Computed values

r²SCAN+rVV10 predicts that the reaction SiCl2(g) + Cl* → SiCl3* (insertion in a surface bond) at a surface Si atom on Cl-covered Si(001)-2×1 (2.36 nm² surface cell) has a d(Si–Si) at the TS (bond formed) of 2.74 angstrom, a R(Si-Cl) in the transition-state geometry, new bond of 2.48 angstrom, a transition-state interatomic distance of the Si–Cl bond broken in the reaction of 2.23 angstrom and a lower bound on the TS imaginary frequency of 93 cm-1.
r2SCAN predicts that an In atom (bonded to 6 O; 3.62 Å from the defect) at an O vacancy holding one H (charge -1; as H on metal; the missing O was bonded to 1 In and 2 Zn; nearest metals Zn at 1.8 Å, Zn at 2.0 Å, In at 2.2 Å, In at 3.2 Å and Zn at 3.3 Å) in In-Zn-O in the amorphous phase (In:Zn at. ratio 1:2) (remark: not checked against measurements; a learned potential made the glass; it may ionize in a larger cell; metals trap two of the electrons, and in HSE06 such forms are almost never as stable as charge +1; without the cell's charged background, about 0.2 eV higher per unit of positive charge; with the core hole its sign may differ) has an initial-state ΔBE(In 1s) vs. the In mean in the defect-free film of 0.01 eV and a change in the atom's initial-state In 1s binding energy on introducing the defect of 0.08 eV.
r²SCAN (VASP) predicts that the Al vacancy at the coherent twin boundary on (111) in aluminum (Al) (space group Fm-3m, cubic) has a relaxation volume far from the fault of -3.6 Å³.
PBEsol gives C GB diffusion in bcc W (along the Σ3(112)[1-10] STGB) (remark: the same calculation in r2SCAN missed its lab check) an Ea along [1-10], with any defect formation energy included of 2.48 eV, an Ea along [11-1], with any defect formation energy included of 2.71 eV, an activation energy difference relative to bulk diffusion, along the easiest direction of 0.92 eV and a difference between grain-boundary and bulk activation energies plus segregation energy (lowest-barrier direction) of -0.75 eV.
harmonic transition-state theory on rev-vdW-DF2 predicts that the reaction Zn(iPr-amd)* → Zn* + iPr-amd* on Cu(111) (iPr-amd: N,N'-diisopropylacetamidinate) (remark: this method missed its lab check on barriers; the saddle has no imaginary mode on a rigid slab) has a log₁₀ of the forward rate constant kf (s⁻¹) at 200 °C of 5.7, a log₁₀ of the forward rate constant kf (s⁻¹) at 300 °C of 6.6, a log₁₀ of the forward rate constant kf (s⁻¹) at 400 °C of 7.2 and a log10 of the site-normalized backward rate constant in s⁻¹ at unit coverages, 300 °C of 11.2.
DD-PBE0 on HSE06 geometries gives a defect pair of an interstitial F atom and O on the C site (F_i–O_C) in 4H-silicon carbide (4H polytype, charge 0, spin 1/2, on the quasi-cubic site of C, about Cs symmetry, nucleus: Si with 4 C at 1.87 to 1.89 Å, 2.73 Å from the atom with the most spin, mean of 2 alike) (remark: the isotropic part lacks core polarization) a ²⁹Si a_iso of -8.02 MHz and a ²⁹Si dipolar hyperfine coupling T (A∥ = a_iso + 2T) of -1.82 MHz.
B2GP-PLYP-D3(BJ)//ωB97X-D3(BJ) gives the dissociative (e,2e) reaction of gas-phase CH2NH2 leading to neutral NH2CH and the H⁺ ion (parent molecule: aminomethyl radical) (remark: not checked against measurements) a 0 K thermochemical threshold energy of 16.72 eV.
B3LYP-D4/C-PCM gives Si(CH3)(OH)2–OSi(OH)3 in aqueous solution (reactant, before attack at the bond written as a dash) a Si–O(leaving group) distance of 1.644 angstrom.
ωB97M-V/SMD//B3LYP-D4 predicts that NH4⁺-assisted cleavage by F⁻ of the Si–O bond in a Si(OSiH3)2F-OSiH3 cluster representing SiO2 in water (associative mechanism, 3 additional explicit waters, preformed etchant complex at 1 mol/L) (remark: this method missed its lab check) has a gas-phase electronic contribution to ΔG‡ at 25 °C of 11.9 kJ mol⁻¹, a continuum solvation contribution to ΔG‡ at 25 °C of -20.1 kJ mol⁻¹, a zero-point component ΔE_ZPE of the Gibbs activation energy at 25 °C of 6.0 kJ mol⁻¹, a thermal enthalpy correction to ΔG‡ (excluding ZPE) at 25 °C of -10.5 kJ mol⁻¹ and a contribution of the entropy of activation to ΔG‡ at 25 °C (−TΔS‡) of 83.4 kJ mol⁻¹.
ωB97M-V//ωB97X-D3(BJ) predicts that the gas-phase dissociation Hf(OMe)4(CO)⁺ → Hf(OMe)4⁺ + CO (remark: not checked against measurements) has a ΔE_diss(0 K) of 0.53 eV.
ωB97X-D3(BJ) predicts that gaseous SnHBr2 (name: dibromohydridotin) has a Sn–H distance of 1.724 angstrom, a distance between the central Sn atom and a coordinating Br atom of 2.463 angstrom, a ∠Br–Sn–Br of 106 ° and a Br–Sn–H interatomic angle of 107 °.
r2SCAN predicts that a Zn atom (bonded to 4 O and 1 H; to 5 O without the defect; 1.92 Å from the defect) at an O vacancy holding two H (charge +2; as one H on metal and a hydroxyl; the missing O was bonded to 2 In, 1 Ga and 1 Zn; nearest metals Zn at 2.0 Å, Ga at 2.1 Å, In at 2.6 Å, In at 2.7 Å and Ga at 3.3 Å) in low-density a-InGaZnO4 model with ρ = 4.75 g·cm⁻³ (remark: such values missed their lab check; a learned potential made the glass) has a C_Q(⁶⁷Zn) of -11.4 MHz and an EFG asymmetry parameter η of 0.76.
B2GP-PLYP-D3(BJ)//ωB97X-D3(BJ) gives the Nb(SH)3⁺ + SH + 2e⁻ channel in electron ionization of gas-phase Nb(SH)4 (remark: not checked against measurements) a 0 K thermochemical threshold energy of 10.84 eV.
PBE0-D3(BJ) gives gaseous Ga(NMe2)2 a permanent electric dipole moment of 0.38 D, a HOMO eigenvalue of -5.34 eV, a computed HOMO–LUMO gap of 2.82 eV, a zero-point vibrational energy (ZPVE) of 427.2 kJ mol⁻¹, a standard entropy S° at 298 K of 428 J/(mol K) and a harmonic frequency of the strongest IR band of 2969 cm-1.
ωB97M-V//ωB97X-D3(BJ) gives the reactant complex of the gas-phase ligand exchange Ti(N(CH3)2)2Cl2 + AlH3 → TiH(N(CH3)2)Cl2 + AlH2(N(CH3)2) (total electron spin 0) (remark: not checked against measurements) a H_rel (298 K, separated reactants as zero) of -90.4 kJ mol⁻¹.
PBEsol on r²SCAN+rVV10 geometries gives a free-standing wurtzite (P6_3mc) AlN(0001) slab with 10 cation layers (bare surfaces) (remark: not checked against measurements; unsure, as the film's gap is nearly or fully closed in r2SCAN+rVV10; includes the effect of the field from its faces' net charge) a slab energy in excess of the bulk crystal divided by the total area of both surfaces of 3.742 J/m² and an energy relative to bulk wurtzite (P63mc) of 389.2 meV per cation.